Calculations on Al₂GaInSb₄ in P4̄2m with OFR2 yield a CBM effective mass of 0.13 m₀.
Calculations on Cd₆S₂Se₃Te in P31m with DFT (r2SCAN) yield a CBM effective mass of 0.11 m₀.
Calculations on KBaBO3 in C2/m with OFR2 yield a CBM effective mass of 0.60 m₀.
With DFT (r2SCAN), we obtain for Hg3Mg3Se5Te in P3m1 a CBM effective mass of 0.06 m₀.
Calculations on CuLi₂PS₄ in I4̄ with DFT (LDA) (remark: doubtful) yield a CBM effective mass of 0.77 m₀.
With WC, we obtain for Cl₄F₄KRb₃ in Amm2 a CBM effective mass of 1.61 m₀.
With DFT (r2SCAN), we obtain for GaNbO₄ in I4̄m2 (remark: doubtful) a CBM effective mass of 0.57 m₀.
Calculations on Nb₂O₁₁W₂ in R3̄m with r2SCAN+D3(BJ) yield a CBM effective mass of 0.71 m₀.
Calculations on Br₃CaI₃In₂Pb in P1 with hybrid DFT (HSE06) (remark: doubtful) yield a CBM effective mass of 0.92 m₀.
Calculations on Ag₃C₆Cs₂K in C2/m with mBEEF yield a CBM effective mass of 0.53 m₀.
With OFR2, we obtain for BiInSb₂Se₆ in R3m a CBM effective mass of 0.16 m₀.
With PBEsol+D3(BJ), we obtain for Be₃Cd₂STe₄ in Cm a CBM effective mass of 0.19 m₀.
With DFT (PBEsol), we obtain for Br₄Rb₂Te in I4/mmm a CBM effective mass of 0.60 m₀.
With BEEF-vdW, we obtain for RbKBi2F8 in C2/m (remark: doubtful) a CBM effective mass of 1.36 m₀.
Calculations on F₄O₄P₃Sb in P1 with HSE06+D3(BJ) (remark: doubtful) yield a CBM effective mass of 1.51 m₀.
With DFT (r2SCAN), we obtain for MgAs2O6 in C2/m a CBM effective mass of 0.45 m₀.
Calculations on GeS₆TiZr in P3m1 with MGGAC yield a CBM effective mass of 0.59 m₀.
With DFT (r2SCAN), we obtain for ClF₂Na₃ in P3̄m1 a CBM effective mass of 0.54 m₀.
With DFT (LDA), we obtain for Cl₆K₂Sn in P3̄m1 (remark: doubtful: it relaxed to a cell whose proportions differ from the given one's by over 8%) a CBM effective mass of 0.46 m₀.
Calculations on B₃InN₄ in P4̄m2 with DFT (PBEsol) (remark: doubtful) yield a CBM effective mass of 0.55 m₀.
With DFT (PBEsol), we obtain for Br₂Cl₂I₄KRb₃ in P1 a CBM effective mass of 0.71 m₀.
With HSEsol, we obtain for BiBr₄HgSnTl in Cm a CBM effective mass of 0.29 m₀.
With r2SCAN+D4, we obtain for SrAcInO4 in I4mm a CBM effective mass of 0.33 m₀.
Calculations on AsBInN in Amm2 with r2SCAN+rVV10 yield a CBM effective mass of 0.25 m₀.